Calculated properties

compound & system & functional & remark & interlayer binding energy (in AcB AcB stacking) [meV/Å²] \\
\hline
bilayer of BiTeBr (Te-Bi-Br from the bottom) on BiTeBr (Br-Bi-Te from the bottom) sliding from AcB CbA to AcB AcB stacking & anion positions in capital letters, lowest atomic plane first & DFT-LDA & not checked against measurements; the LDA lacks long-range dispersion & 14.38 \\